Compound & Case & Method & Reactant Li-O distance to the leaving group [angstrom] & Reactant Li-N distance to the leaving group [angstrom] & Cumulative Wiberg-Mayer bond order of the leaving ligand to the remaining fragment & Bader charge of the leaving ligand in the reactant [e] & De to unrelaxed fragments [kJ mol⁻¹] \\
\hline
the gas-phase reaction Li(dmae) → Li + dmae & dmae: 2-dimethylaminoethoxo & PBE0-D3(BJ) & 1.696 & 2.034 & 0.29 & -0.90 & 423 \\